First-principles data

We ran r2SCAN meta-GGA on LiNbWO6 (P-421m) and found that its electron effective mass is 1.90 m_e. We ran r2SCAN+rVV10 on Ba2TeS (R-3m) and found that its electron effective mass is 0.42 m_e. We ran r2SCAN+rVV10 on C6H13NO3 (P-1) and found that its electron effective mass is 3.90 m_e. When NaLiAs2S4 (P1) is calculated with r2SCAN meta-GGA, the electron effective mass is 0.50 m_e.